| compound | symmetry | functional | remark | result |
|---|---|---|---|---|
| SrZnInGe2 | Imm2 | WC | - | electronic density of states near the Fermi level (within about 0.2 eV) 0.308 states/eV per atom |
| Ta4NbVC3 | P3m1 | HISS | doubtful: the k-mesh, or the interpolation on it, may be too coarse | electronic density of states near the Fermi level (within about 0.2 eV) 0.252 states/eV per atom |
| HfScCu | I4mm | TM | - | electronic density of states near the Fermi level (within about 0.2 eV) 1.388 states/eV per atom; average Fermi velocity 2.140 10⁵ m/s |
| Mg6GaSn | Amm2 | DFT (LDA) | - | electronic density of states near the Fermi level (within about 0.2 eV) 0.324 states/eV per atom |